Simulation summary

## CaCoBN (P4/nmm)
r2SCAN meta-GGA results
nitrogen electric field gradient (Vzz): -1.96 ×10²¹ V/m²
N quadrupolar asymmetry parameter ηQ: 0.00
magnitude of the N quadrupole coupling constant: 0.969 MHz
highest-frequency N NQR line: 0.727 MHz

## GaSb (gallium antimonide) (R-3m)
r²SCAN+rVV10 shifted to the HSE06 gap results
ordinary refractive index at 589 nm: 4.88
RI at 589 nm (along c): 4.45
expt.: GaSb (F-43m): refractive index = 3.843 (at 10000 nm, 300 K, reflectance and transmission), refractive index = 3.8 (optical region)

## TiSnS3 (Pnma)
HSE06 hybrid DFT results
calculated bandgap: 0.8 eV

## Sc4Ir2In5 (P2/m)
r2SCAN meta-GGA results
interband imaginary permittivity ε″ at 0.5 eV: 105
interband imaginary permittivity ε″ at 0.75 eV: 54
interband imaginary permittivity ε″ at 1 eV: 34
interband imaginary permittivity ε″ at 1.25 eV: 25
interband imaginary permittivity ε″ at 1.5 eV: 23
interband imaginary permittivity ε″ at 2 eV: 16

## Sr3In4Sn4 (Immm)
r2SCAN meta-GGA results
cell volume per atom: 31 Å³ per atom

## Mn2GaCrO6 (P1)
r²SCAN+U results
CBM effective mass: 4.50 m_e

## Zr2Nb2C3 (C2/m)
r2SCAN meta-GGA results
elastic stiffness C46: -9.7 GPa

## Ta2Mo9 (C2/m)
r2SCAN meta-GGA results
elastic stiffness C44: 100 GPa
elastic stiffness C55: 108 GPa
elastic stiffness C66: 98.2 GPa
elastic stiffness C15: -21.0 GPa
elastic stiffness C25: -0.9 GPa
elastic stiffness C35: 19.6 GPa